Simulation summary

Q: What does PBE+D3(BJ) give for Ca2H2ClBr [P4mm] (-1% biaxial strain in the (001) plane)?
A: The volume is 17.5 Å³ per atom.